Q: What does r2SCAN with semicore states give for a Zn atom (bonded to 4 O at 1.93 to 2.07 Å) in amorphous InGaZnO4 with a low mass density of 4.75 g cm⁻³ (pristine structure from quench run 3) (remark: such values missed their lab check; a learned potential made the glass)?
A: The ⁶⁷Zn C_Q is 18.7 MHz.

Q: What does HSE06 on r2SCAN geometries give for a Zn atom (bonded to 4 O; 1.68 Å from the defect) at an O vacancy (charge +2; the missing O was bonded to 3 In and 1 Zn; nearest metals Zn at 1.7 Å, In at 2.6 Å, In at 2.7 Å, In at 2.8 Å and Zn at 3.2 Å) in In-Zn-O in the amorphous phase (In:Zn at. ratio 1:3) (remark: such values missed their lab check; a learned potential made the glass; includes a lasting rearrangement of the glass)?
A: The ⁶⁷Zn C_Q is 26.2 MHz.